DFT results

| Formula | Symmetry | Case | Method | Average outward displacement of the defect's nearest neighbors [angstrom] | Maximum host-atom displacement [angstrom] |
|---|---|---|---|---|---|
| Ni3Pt4 | R3, rhombohedral | neutral missing nickel atom, supercell of 28 atoms | r2SCAN | -0.021 | 0.066 |